* AlGeSb in R-3m, at the lattice parameters of GaGeSb: HSE06 hybrid DFT calculated band gap 0.00 eV
* TaPtSe3Te in Cm, -2.4% (100) biaxial strain: rVV10 calculated band gap 0.00 eV
* NaCaMgInBr6 in R3: HSE06 hybrid DFT calculated band gap 4.09 eV
* NaInSe2 in R-3m: HSE06@PBE calculated band gap 1.78 eV
* B5PAsSb3 in Imm2, at a pressure of 1 GPa: HISS+SOC calculated band gap 0.91 eV
* ScAuAg2 in I4/mmm: DFT-LDA calculated band gap 0.00 eV
* GeSi3 in I-42d, +3% [100] uniaxial strain: HSE06 hybrid DFT calculated band gap 0.91 eV
* KNa2P in Fm-3m: HSE06 hybrid DFT calculated band gap 1.71 eV
* ZnIn2GeO6 in P-3m1: rVV10 calculated band gap 0.00 eV
* Sb2OSeS in P1: HSE06 hybrid DFT (remark: doubtful: the cells may differ in a second way, such as a distortion that only some of them made, so their differences needn't come from the stated change) calculated band gap 1.65 eV
* zinc sulphide in P6_3mc: HSE06 hybrid DFT calculated band gap 3.41 eV [expt.: ZnS (phase not stated): band gap = 3.6 eV (300 K)]
* PbCdSnS3 in P3m1: HISS calculated band gap 1.10 eV
* Rb2PBr5 in I4mm: HSE06 hybrid DFT calculated band gap 3.22 eV
* SrRuGa in P4/nmm: DFT-LDA calculated band gap 0.00 eV
* LaCuAuGe2 in F222: HSEsol calculated band gap 0.00 eV
* magnesium silicide in Fm-3m, ε_biax = +3% in the (110) plane, all other strains zero: B3LYP calculated band gap 1.04 eV [expt.: unstrained Mg2Si (cubic, Fm-3m): band gap = 0.77 eV]
* CaPtSe6 in P-1, at the lattice parameters of BaPtSe6: TASK calculated band gap 0.87 eV
* LiZn2GaSe4 in I-42m: DD-PBE0 calculated band gap 2.67 eV
* Ga2SSe2 in Imm2: DD-RSH-CAM calculated band gap 2.72 eV
* CuPt-ordered GaAlAs2, at a pressure of 0.5 GPa: vdW-DF3-opt2 calculated band gap 0.65 eV
* SrMg2Ti2O7 in Imm2, -1% uniaxial strain along [100]: mTASK calculated band gap 3.34 eV
* Cu2CrInO4 in C2/m: GW (G0W0@r²SCAN) (remark: not the ground state) calculated band gap 1.87 eV
* TaIr2Cu in P4/mmm: SCAN calculated band gap 0.00 eV
* CaPtAsN in P4/nmm: HSE06 hybrid DFT calculated band gap 0.00 eV
* Cs2CaCd2Se4 in C2/m: GW (G0W0@r²SCAN) calculated band gap 2.98 eV
* ScRhNiHg in F-43m: HSEsol calculated band gap 0.00 eV
* BaZn2AgGa in I4mm: r²SCAN+D3(BJ) calculated band gap 0.00 eV
* anti-K2NiF4-type Ca4Bi2O: HSE06 hybrid DFT calculated band gap 1.49 eV
* W2Co3Al in Cmmm, -2.4% biaxial strain in the (001) plane: r²SCAN+SOC calculated band gap 0.00 eV
* LaW2Si2C in P4/mmm: HSE06 hybrid DFT calculated band gap 0.00 eV
* Cs2Mg2CuAgSe4 in C2/m: DD-RSH-CAM calculated band gap 4.21 eV
* BaLu2O4 in Fd-3m: r²SCAN50 calculated band gap 7.62 eV